[rSCAN] titanium dioxide (P3₁21), uniaxial strain ∥ [0001]: -1%: effective mass of electrons = 1.22 m₀; vs experimental value: unstrained TiO2 (anatase, I41/amd): electron mass 1 m_e (single crystal)
[optB88-vdW] MnZnSe2 (P-3m1): largest single-site spin moment (m_max) = 4.490 μB
[PBE+D3(BJ)] In₄SbP₃ (P4̄3m): bulk modulus = 57 GPa
[r2SCAN] cadmium metasilicate (R32), lattice parameters set to ZnSiO₃ values: effective mass of electrons = 0.38 m₀